## GeSi2 (P-4m2), neutral Ge-on-Si antisite (site 4 of 5), 48-atom cell
hybrid DFT (HSE06) results
theoretical largest spacing between adjacent energy levels near the Fermi level: 1.008 eV
theoretical gap between the highest occupied and lowest unoccupied levels: 1.008 eV